First-principles data

Calculations on the etch step (*Si)2(*SiH)SiH + Cl2(g) → (*Si)2SiHCl + *SiHCl (Cl2 breaking the Si-Si dimer bond) on (2×1)-reconstructed Si(100) carrying one H on every dimer atom (1.18 nm² cell) with HSE06-D3(BJ)//r2SCAN+rVV10 (remark: r2SCAN+rVV10 missed its lab check on barriers; a lower path may exist) yield an activation barrier (from the adsorbed state) of 0.50 eV, a transition-state energy (relative to the separated reactants) of 0.27 eV, a reverse barrier of 3.76 eV and an overall barrier (largest rise from any state to a later one) of 0.50 eV.
With rev-vdW-DF2//r2SCAN+rVV10, we obtain for the etch step (*O)3SiF + HF(g) + HF(g) → (*O)2SiF2 + *OH + HF(g) (HF breaking the Si-O back bond, with a second HF as the proton's relay) on amorphous SiO2 with a free OH density of 1.4 nm⁻² (at the Si that starts bonded to F at 1.58, O at 1.62, O at 1.64 and O at 1.66 Å, whose 1.66 Å bond breaks, 1.45 nm² cell) (remark: r2SCAN+rVV10 missed its lab check on barriers; a lower adsorbed state, with the proton already passed, may exist; one patch of a glass that a learned potential made; one site of one small amorphous model; the surface is metastable, as it has a lower form) an activation barrier (from the adsorbed state) of 0.93 eV.